HfZrAg2 (P4mm), Nb substituting for Zr, 10% Nb
functional: r2SCAN
unit-cell parameter a: 3.445 angstrom
cell parameter along the c axis: 6.581 angstrom
mean dopant–neighbour distance over the 14 closest atoms: 3.146 angstrom
per-atom volume change ΔV/V_0: -0.648 %

Hf₃Zr₂Ge₃ (P6₃/mcm, #193), arsenic on the germanium site, sublattice concentration 1/12
functional: r2SCAN
unit-cell parameter a: 8.007 angstrom
cell parameter along the c axis: 5.557 angstrom
mean dopant–neighbour distance over the 11 closest atoms: 2.942 angstrom
per-atom volume change ΔV/V_0: -0.138 %

IrAuSn₄ (P4/mmm, #123)
functional: PBEsol
electronic density of states near the Fermi level (within about 0.2 eV): 0.378 states/eV per atom

WRh (P4/mmm), (110) surface, 9.7 Å film
functional: MS-PBEl
WF: 4.48 eV